Simulation summary

Formula & Symmetry & Functional & Remark & Magnetic moment [Bohr magnetons per atom] \\
\hline
orthorhombic NiAs2 & #61 & r²SCAN & - & 0.00 \\
tetragonal Mo5GeB2 & #140 & r²SCAN & - & 0.00 \\
monoclinic Sr2MgWO6 & #14 & r²SCAN & - & 0.00 \\
cubic MnIr3 & #221 & r²SCAN & - & 0.00 \\
rhombohedral MnSn3Se4 & #146 & r²SCAN & - & 0.00 \\
Ni2TeI & P4mm & r²SCAN & the magnetic order is undecided & 0.00 \\
cubic Nb3Mn & #223 & GGA-PBE & - & 0.00 \\
hexagonal BaNiAs & #194 & GGA-PBEsol & - & 0.00 \\
tetragonal Tl4GeTe3 & #140 & r2SCAN+rVV10 & - & 0.00 \\
rhombohedral Hf3Os5Ga2 & #166 & r²SCAN & - & 0.00 \\
CrAsO4 & P-421m & r2SCAN+U & - & 0.00 \\
trigonal Ti2TaGeB4 & #156 & r²SCAN & - & 0.00 \\
monoclinic Pr2PdTiO6 & #14 & r²SCAN & 4f moments left out & 0.00 \\
PbFCl-type BaClF & - & r2SCAN0 & - & 0.00 \\
orthorhombic Fe4NiZnB4 & #25 & r²SCAN & - & 0.00 \\
hexagonal Cs3Fe2F9 & #194 & r2SCAN+U & the magnetic order is undecided & 0.71 \\
ThNI & P4/nmm & vdW-DF-cx & - & 0.00 \\
tetragonal Li7TbCd2 & #123 & r²SCAN & 4f moments left out; the magnetic order is undecided & 0.02 \\
tetragonal K3NiF6 & #139 & r2SCAN+U & the magnetic order is undecided & 0.10 \\
cubic Lu6Ni16Si7 & #225 & r²SCAN & - & 0.00 \\
orthorhombic Mg2Cu2BeSi & #40 & r²SCAN & - & 0.00 \\
hexagonal Ti5Sb3Se & #193 & GGA-PBEsol & - & 0.00 \\
V2CrRuP4 & Cmce & r²SCAN & - & 0.07 \\
trigonal Zr3Cd2B4 & #164 & r²SCAN & - & 0.00 \\